Calculated properties

a-HfO2 with a surface OH coverage of 6.7 per nm², reaction Hf(NMe2)4 → HfC8H24N4(H)* (in which the surface's O-H bond parts, with what it took from the surface in brackets; Hf(NMe2)4 = tetrakis(dimethylamido)hafnium) at a full inhibitor layer of pivalic acid (bound by tBuCOOH + OH* → C5H9O2* + H2O; 3.3 per nm²), 1.19 nm² periodic slab, gas held at 10 Pa; transition-state theory on optB88-vdW//r2SCAN+rVV10 (remark: not checked against measurements; a product has no bond to the surface, and might desorb; an unconfirmed saddle; one patch of a glass that a learned potential made; the product can fall back, so it assumes a further step that takes 1 s; with estimated vibrations); log10(net TOF / s⁻¹) at 150 °C, without competing reactions: -25.6; log10(net TOF / s⁻¹) at 250 °C, without competing reactions: -24.7; log10(net TOF / s⁻¹) at 350 °C, without competing reactions: -24.0
amorphous Al2O3 with 7.2 OH per nm², reaction O-H* + AlMe2(OiPr) → O-AlMe(OiPr)* + CH4 (AlMe2(OiPr) = isopropoxodimethylaluminium) at a full inhibitor layer of bis(dimethylamino)dimethylsilane (bound by SiMe2(NMe2)2 + H* → SiC4H12N* + C2H7N; 1.8 per nm²), 1.11 nm² cell, gas at 10 Pa; transition-state theory on HSE06-D3(BJ)//r2SCAN+rVV10 (remark: not checked against measurements; one patch of a glass that a learned potential made; the slab has a lower form; with estimated vibrations); log10(net TOF / s⁻¹) at 150 °C, without competing reactions: 0.9; log10(net TOF / s⁻¹) at 250 °C, without competing reactions: 3.1; log10(net TOF / s⁻¹) at 350 °C, without competing reactions: 3.0
TiN(100) (clean surface), reaction [C6H6N]* + Ru(EtCp)2 → EtCp* + [C6H6N]Ru(EtCp) (Ru(EtCp)2 = bis(ethylcyclopentadienyl)ruthenium) at a full inhibitor layer of aniline (bound by aniline → C6H6N* + ½ H2; 4.5 per nm²), 1.78 nm² periodic slab, gas held at 10 Pa; transition-state theory on rev-vdW-DF2//r2SCAN+rVV10 (remark: not checked against measurements; from a constrained structure, not a true saddle; the final products' energy is unknown; with estimated vibrations); log10(net TOF / s⁻¹) at 150 °C, without competing reactions: -78.4; log10(net TOF / s⁻¹) at 250 °C, without competing reactions: -63.6; log10(net TOF / s⁻¹) at 350 °C, without competing reactions: -53.5
bare Ru(0001), reaction HfCp(NMe2)3 → C11H22HfN3* + H* (by C-H scission; HfCp(NMe2)3 = (cyclopentadienyl)tris(dimethylamido)hafnium) at a full inhibitor layer of acetylacetone (enol) (bound by Hacac → C5H7O2* + ½ H2; 2.5 per nm²), 1.57 nm² cell, gas at 10 Pa; transition-state theory on rev-vdW-DF2//r2SCAN+rVV10 (remark: not checked against measurements; assumes that the H is carried off; the inhibitors move aside, over an unknown barrier; with estimated vibrations); log10(net TOF / s⁻¹) at 150 °C, without competing reactions: -12.3; log10(net TOF / s⁻¹) at 250 °C, without competing reactions: -11.3; log10(net TOF / s⁻¹) at 350 °C, without competing reactions: -10.6